Calculated properties

DFT (r2SCAN) run on indium gallium oxide (amorphous, 1 In per 1 Ga), O atom (bonded to 3 Ga; 3.01 Å from the defect) at an O vacancy (charge +2; the missing O was bonded to 1 In and 2 Ga; nearest metals Ga at 1.9 Å, Ga at 2.1 Å, In at 2.4 Å, In at 3.4 Å and In at 3.6 Å) (remark: such values missed their lab check; a learned potential made the glass) finished: ¹⁷O quadrupolar coupling constant C_Q = 6.23 MHz, quadrupolar asymmetry parameter ηQ = 0.25
HSE06 on r²SCAN geometries run on indium zinc oxide (amorphous, 1 In per 2 Zn), O atom (bonded to 2 In and 2 Zn; to 3 In and 2 Zn without the defect; 3.39 Å from the defect) at an O vacancy with two H 4.1 and 4.2 Å away (charge 0; as two H on metals; the missing O was bonded to 4 In; the metals nearest to the vacant site are In at 2.3 Å, In at 2.6 Å, In at 2.6 Å, In at 2.8 Å and Zn at 3.0 Å) (remark: such values missed their lab check; a learned potential made the glass) finished: ¹⁷O quadrupolar coupling constant C_Q = 1.40 MHz
HSE06 on r²SCAN geometries run on amorphous oxide with a metal composition of In:Ga:Zn = 2:1:2, O atom (bonded to 1 In, 1 Ga and 1 Zn; to 2 In and 2 Zn without the defect; 2.87 Å from the defect) at interstitial H (charge -1; as a hydroxyl; nearest metals Zn at 2.6 Å, Zn at 2.7 Å, In at 2.7 Å, Ga at 3.0 Å and Zn at 3.2 Å) (remark: such values missed their lab check; a learned potential made the glass; it may ionize in a larger cell; metals trap two of the electrons, and in HSE06 such forms are almost never as stable as charge +1; includes a lasting rearrangement of the glass) finished: ¹⁷O quadrupolar coupling constant C_Q = 4.70 MHz
r²SCAN with semicore states run on amorphous InGaZnO4 (cooled at 3 K/ps), O atom (bonded to 1 In, 1 Ga and 1 Zn at 1.82 to 2.15 Å), defect-free, quenched sample 6 (remark: such values missed their lab check; a learned potential made the glass) finished: ¹⁷O quadrupolar coupling constant C_Q = 3.41 MHz
LAK on r²SCAN geometries run on amorphous In-Zn oxide (In:Zn = 2:1), O atom (bonded to 4 In; 3.17 Å from the defect) at an O vacancy (charge 0; the missing O was bonded to 3 In; nearest metals In at 1.6 Å, In at 2.0 Å, In at 2.1 Å, Zn at 3.6 Å and Zn at 3.6 Å) (remark: such values missed their lab check; a learned potential made the glass; the sign means little, as η is near 1) finished: ¹⁷O quadrupolar coupling constant C_Q = 1.70 MHz
LAK on r²SCAN geometries run on amorphous oxide with a metal composition of In:Ga:Zn = 2:3:1, O atom (bonded to 4 Ga at 1.87 to 2.14 Å), defect-free quenched configuration #3 (remark: such values missed their lab check; a learned potential made the glass) finished: ¹⁷O quadrupolar coupling constant C_Q = 2.61 MHz
LAK on r²SCAN geometries run on amorphous oxide with a metal composition of In:Ga:Zn = 3:2:1, O atom (bonded to 3 Ga; 3.88 Å from the defect) at interstitial H (charge -1; as a hydroxyl; nearest metals Ga at 2.4 Å, In at 2.8 Å, In at 3.0 Å, In at 3.2 Å and Ga at 3.2 Å) (remark: such values missed their lab check; a learned potential made the glass; it may ionize in a larger cell; metals trap two of the electrons, and in HSE06 such forms are almost never as stable as charge +1; includes a lasting rearrangement of the glass) finished: ¹⁷O quadrupolar coupling constant C_Q = 4.90 MHz
HSE06 on r²SCAN geometries run on gallium zinc oxide (amorphous, 5 Ga per 1 Zn), O atom (bonded to 3 Ga; 3.63 Å from the defect) at an O vacancy (charge +2; the missing O was bonded to 4 Ga; nearest metals Ga at 2.0 Å, Ga at 2.1 Å, Ga at 2.3 Å, Ga at 2.4 Å and Ga at 3.6 Å) (remark: such values missed their lab check; a learned potential made the glass) finished: ¹⁷O quadrupolar coupling constant C_Q = 5.77 MHz
LAK on r²SCAN geometries run on amorphous oxide with a metal composition of In:Ga:Zn = 3:1:1, O atom (bonded to 2 In and 2 Zn at 1.93 to 2.16 Å), defect-free quenched configuration #8 (remark: such values missed their lab check; a learned potential made the glass) finished: ¹⁷O quadrupolar coupling constant C_Q = 2.13 MHz
HSE06 on r²SCAN geometries run on indium gallium oxide (amorphous, 1 In per 2 Ga), O atom (bonded to 3 Ga; 2.90 Å from the defect) at an O vacancy holding two H (charge +2; as one H on metal and a hydroxyl; the missing O was bonded to 3 Ga; nearest metals Ga at 2.0 Å, Ga at 2.1 Å, Ga at 2.3 Å, Ga at 2.8 Å and Ga at 3.1 Å) (remark: such values missed their lab check; a learned potential made the glass) finished: ¹⁷O quadrupolar coupling constant C_Q = 4.40 MHz
HSE06 on r²SCAN geometries run on indium gallium oxide (amorphous, 1 In per 5 Ga), O atom (neighbours Ga at 1.85 Å (which has 4 O), Ga at 1.91 Å (4 O), Ga at 1.96 Å (4 O); 2.23 Å from the defect) at an O vacancy (charge +2; the missing O was bonded to 3 Ga; nearest metals Ga at 1.8 Å, Ga at 2.3 Å, Ga at 2.4 Å, Ga at 2.5 Å and In at 3.5 Å) (remark: such values missed their lab check; a learned potential made the glass) finished: ¹⁷O quadrupolar coupling constant C_Q = 6.19 MHz, quadrupolar asymmetry parameter ηQ = 0.43
r²SCAN with semicore states run on amorphous In2O3, O atom (bonded to 3 In at 2.07 to 2.20 Å), defect-free, quenched sample 7 (remark: such values missed their lab check; a learned potential made the glass) finished: ¹⁷O quadrupolar coupling constant C_Q = 3.74 MHz
LAK on r²SCAN geometries run on amorphous oxide with a metal composition of In:Ga:Zn = 1:3:6, O atom (bonded to 2 In and 1 Ga at 1.81 to 2.14 Å), defect-free quenched configuration #8 (remark: such values missed their lab check; a learned potential made the glass) finished: ¹⁷O quadrupolar coupling constant C_Q = 3.60 MHz
HSE06 on r²SCAN geometries run on gallium zinc oxide (amorphous, 2 Ga per 1 Zn), O atom (bonded to 1 Ga and 2 Zn; 3.58 Å from the defect) at interstitial H (charge +1; as a hydroxyl; nearest metals Ga at 2.4 Å, Zn at 2.5 Å, Ga at 2.6 Å, Ga at 3.0 Å and Ga at 3.1 Å) (remark: such values missed their lab check; a learned potential made the glass; the sign means little, as η is near 1) finished: ¹⁷O quadrupolar coupling constant C_Q = 4.80 MHz
LAK on r²SCAN geometries run on gallium zinc oxide (amorphous, 1 Ga per 5 Zn), O atom (bonded to 1 Ga and 3 Zn; 2.75 Å from the defect) at an O vacancy (charge 0; the missing O was bonded to 1 Ga and 2 Zn; nearest metals Ga at 1.5 Å, Zn at 1.5 Å, Zn at 2.2 Å, Zn at 3.2 Å and Zn at 3.6 Å) (remark: such values missed their lab check; a learned potential made the glass) finished: ¹⁷O quadrupolar coupling constant C_Q = 2.17 MHz
HSE06 on r²SCAN geometries run on amorphous In-Ga-Zn oxide (In:Ga:Zn = 1:4:1), O atom (bonded to 1 In and 2 Ga; 2.51 Å from the defect) at an O vacancy holding two H (charge +2; as one H on metal and a hydroxyl; the missing O was bonded to 2 Ga and 1 Zn; nearest metals Ga at 1.8 Å, Ga at 1.9 Å, Zn at 2.6 Å, Ga at 2.9 Å and Ga at 3.7 Å) (remark: such values missed their lab check; a learned potential made the glass) finished: ¹⁷O quadrupolar coupling constant C_Q = 5.84 MHz
HSE06 on r²SCAN geometries run on gallium zinc oxide (amorphous, 1 Ga per 1 Zn), O atom (bonded to 1 Ga and 3 Zn; 2.81 Å from the defect) at an O vacancy with one H 4.0 Å away (charge -1; as H on metal; the missing O was bonded to 2 Ga and 2 Zn; the metals nearest to the vacant site are Ga at 1.3 Å, Zn at 1.8 Å, Zn at 2.1 Å, Zn at 3.2 Å and Zn at 3.4 Å) (remark: such values missed their lab check; a learned potential made the glass; metals trap two of the electrons) finished: ¹⁷O quadrupolar coupling constant C_Q = 2.66 MHz
HSE06 on r²SCAN geometries run on indium gallium oxide (amorphous, 2 In per 1 Ga), O atom (bonded to 3 In and 1 Ga; 3.71 Å from the defect) at an O vacancy (charge 0; the missing O was bonded to 4 In; nearest metals In at 1.7 Å, In at 1.9 Å, In at 2.3 Å, In at 2.4 Å and Ga at 3.5 Å) (remark: such values missed their lab check; a learned potential made the glass; it may ionize in a larger cell) finished: ¹⁷O quadrupolar coupling constant C_Q = 3.52 MHz
DFT (r2SCAN) run on indium zinc oxide (amorphous, 1 In per 1 Zn), O atom (bonded to 2 In and 2 Zn; 3.20 Å from the defect) at interstitial H (charge -1; as a hydroxyl; nearest metals Zn at 2.5 Å, Zn at 2.6 Å, Zn at 2.7 Å, In at 2.9 Å and Zn at 3.2 Å) (remark: such values missed their lab check; a learned potential made the glass; it may ionize in a larger cell; metals trap two of the electrons, and in HSE06 such forms are almost never as stable as charge +1) finished: ¹⁷O quadrupolar coupling constant C_Q = 2.50 MHz, quadrupolar asymmetry parameter ηQ = 0.64
LAK on r²SCAN geometries run on amorphous oxide with a metal composition of In:Ga:Zn = 1:2:1, O atom (bonded to 3 Ga at 1.87 to 1.96 Å), defect-free quenched configuration #7 (remark: such values missed their lab check; a learned potential made the glass) finished: ¹⁷O quadrupolar coupling constant C_Q = 5.68 MHz
LAK on r²SCAN geometries run on amorphous Ga2O3, O atom (bonded to 3 Ga at 1.82 to 2.09 Å) (the lower in coupling of 2 such), defect-free, quenched sample 6 (remark: such values missed their lab check; a learned potential made the glass) finished: ¹⁷O quadrupolar coupling constant C_Q = 4.10 MHz
HSE06 on r²SCAN geometries run on amorphous oxide with a metal composition of In:Ga:Zn = 5:1:6, O atom (bonded to 2 In and 2 Zn; 3.56 Å from the defect) at interstitial H (charge +1; as a hydroxyl; nearest metals Ga at 2.4 Å, In at 2.6 Å, Zn at 2.9 Å, In at 3.1 Å and In at 3.2 Å) (remark: such values missed their lab check; a learned potential made the glass) finished: ¹⁷O quadrupolar coupling constant C_Q = -2.97 MHz
LAK on r²SCAN geometries run on indium gallium oxide (amorphous, 3 In per 1 Ga), O atom (bonded to 2 In and 2 Ga; 3.76 Å from the defect) at an O vacancy (charge +2; the missing O was bonded to 4 In; nearest metals In at 2.2 Å, In at 2.4 Å, In at 2.7 Å, In at 2.7 Å and In at 3.3 Å) (remark: such values missed their lab check; a learned potential made the glass; includes a lasting rearrangement of the glass) finished: ¹⁷O quadrupolar coupling constant C_Q = -2.21 MHz